First-principles data

A Ga atom (bonded to 4 O; 3.84 Å from the defect) at an O vacancy (charge +2; the missing O was bonded to 3 Ga; nearest metals Ga at 2.1 Å, Ga at 2.4 Å, Ga at 3.0 Å, Ga at 3.2 Å and Ga at 3.5 Å) in amorphous Ga2O3 was studied in r2SCAN (remark: not checked against measurements; a learned potential made the glass; the structure isn't a minimum in HSE06; includes a lasting rearrangement of the glass; without the cell's charged background, about 0.2 eV higher per unit of positive charge; with the core hole its sign may differ), where its initial-state Ga 1s binding-energy shift (relative to its element's mean in the defect-free film) equals 0.20 eV and its initial-state Ga 1s binding-energy shift (relative to the same atom without the defect) equals 0.30 eV.
A Ga atom (bonded to 4 O; 3.97 Å from the defect) at an O vacancy (charge +2; the missing O was bonded to 3 In and 1 Ga; nearest metals Ga at 2.1 Å, In at 2.3 Å, In at 2.4 Å, In at 2.5 Å and Zn at 3.1 Å) in non-crystalline InGaZnO4 was studied in r2SCAN (remark: not checked against measurements; a learned potential made the glass; includes a lasting rearrangement of the glass; without the cell's charged background, about 0.2 eV higher per unit of positive charge; with the core hole its sign may differ), where its initial-state Ga 1s binding-energy shift (relative to its element's mean in the defect-free film) equals -0.18 eV and its initial-state Ga 1s binding-energy shift (relative to the same atom without the defect) equals 0.29 eV.
Within r2SCAN, a Ga atom (bonded to 4 O; 3.90 Å from the defect) at an O vacancy (charge 0; the missing O was bonded to 1 In, 1 Ga and 2 Zn; nearest metals Zn at 1.5 Å, Ga at 1.7 Å, In at 1.9 Å, Zn at 2.6 Å and Zn at 3.6 Å) in amorphous In-Ga-Zn-O (In:Ga:Zn = 2:1:2) (remark: not checked against measurements; a learned potential made the glass; with the core hole its sign may differ) is found to have an initial-state Ga 1s binding-energy shift (relative to its element's mean in the defect-free film) of -0.07 eV and an initial-state Ga 1s binding-energy shift (relative to the same atom without the defect) of -0.06 eV.
Within r2SCAN, a Ga atom (bonded to 4 O; 3.93 Å from the defect) at interstitial H (charge +1; as a hydroxyl; nearest metals Ga at 2.5 Å, Zn at 2.6 Å, In at 2.8 Å, In at 2.8 Å and In at 3.0 Å) in amorphous In-Ga-Zn oxide (In:Ga:Zn = 2:2:1) (remark: not checked against measurements; a learned potential made the glass; without the cell's charged background, about 0.2 eV higher per unit of positive charge; with the core hole its sign may differ) is found to have an initial-state Ga 1s binding-energy shift (relative to its element's mean in the defect-free film) of 0.20 eV and an initial-state Ga 1s binding-energy shift (relative to the same atom without the defect) of 0.10 eV.